Simulation summary

With DFT-PBEsol, we obtain for rhombohedral TlRhSe2 (thallium rhodium selenide) (space group #166) a lowest optical phonon at the zone centre (negative if imaginary) of 34.65 cm⁻¹. With DFT-PBEsol, we obtain for hexagonal TiMo2 intermetallic (space group #194) a bulk modulus of 208 GPa. With TM, we obtain for monoclinic Hf3SnC4 (hafnium tin carbide) (space group #6) (remark: doubtful: it includes the strain energy of another functional's geometry) a formation energy of 0.14 eV/atom. Calculations on rhombohedral Zn2Ga3AlO8 (zinc gallium aluminum oxide) (space group #166) (sheared by +3.6% between the [1-100] and [0001] axes) with mBJ yield a computed smallest direct gap of 4.822 eV.